{"compound": "BaCuAl", "space_group": "Pnma", "method": "r2SCAN", "wavelength of the reflectance dip [nm]": 410, "reflectance at the local minimum of the reflection spectrum [%]": 42}
{"compound": "Sr2Au4In2Al", "space_group": "I4/mmm", "method": "r2SCAN", "wavelength of the reflectance dip [nm]": 460, "reflectance at the local minimum of the reflection spectrum [%]": 58}